Computed values

K3ScNb2O8 [P-3m1] by DFT-PBEsol → mean electron mass 1.01 electron masses